Simulation summary

We ran AM05 on a neutral O vacancy (site 1 of 2) in Sr3MoO6 (space group R-3) (40-atom cell, from the pure elements) (remark: doubtful: it includes the strain energy of another functional's geometry) and found that its ΔE$_{f}$ is 5.54 eV.
When the (100) surface plane of MgYSc intermetallic (space group P4/nmm) (d$_{slab}$ = 8.4 Å) is calculated with v2-sregTM, the work function Φ is 3.26 eV.
We ran MACE-MPA-0 (machine-learned potential) on Sb substituting for Sc in NiAs-type ScTe (space group P63/mmc) (1 in 18) and found that its ΔE$_{sub}$ is 3.17 eV.
When the (101) surface of Hf4GeSi (space group P4/mcc) (4.1 Å film) is calculated with DFT (r2SCAN), the average DOS within approximately ±0.2 eV of the Fermi level is 0.967 states/eV per atom.